With rev-vdW-DF2//r2SCAN+rVV10, we obtain for bis(ethylcyclopentadienyl)ruthenium adsorbed on a full inhibitor layer of methanesulfonic acid (bound by MeSO3H → CH3SO3* + ½ H2; 5.4 per nm²) on pristine Cu(111) (1.48 nm² cell) (remark: not checked against measurements; the reference layer relaxed to a lower form) a non-dissociative adsorption energy (negative if bound) of -0.58 eV.
With LAK on r2SCAN geometries, we obtain for an In atom (neighbours O at 2.06, 2.14 and 2.17 Å; H at 1.78 and 2.20 Å; nearest metal In at 3.35 Å; 1.78 Å from the defect) at an O vacancy holding two H (charge 0; as two H on metals; the missing O was bonded to 4 In; nearest metals In at 2.0 Å, In at 2.1 Å, In at 2.9 Å, In at 3.2 Å and In at 3.6 Å) in a-In2O3 (remark: such values missed their lab check, which had only other elements; a learned potential made the glass; the structure isn't a minimum in HSE06) an indium-115 quadrupolar coupling C_Q of 207 MHz and an asymmetry parameter η of the electric field gradient tensor of 0.68.
Calculations on a substitutional Si impurity at the As site in CuAu-ordered AlGaAs2 [P-4m2] (an ordered alloy) with r²SCAN yield a net atomic charge of Si from Bader analysis, defect charge state 0 of -1.25 e and a net atomic charge of Si from Bader analysis, defect charge state -1 of -1.28 e.
Calculations on the seventh transition state in the aqueous cleavage of the Si-N bond of Si(NH2)3-NHSi(CH3)3 (a cluster model of SiCN) by H3PO4 (3 further explicit waters, etchant at 1 mol/L, associative path; at this point: H transfer) with B3LYP-D4/C-PCM yield an interatomic distance r(Si-N) for the bond to the departing group of 1.868 Å and an imaginary frequency magnitude of 703 cm^-1.